First-principles data

YbNiGe [Pnma]
functional: DFT (r2SCAN)
ΔHf: -0.70 eV/atom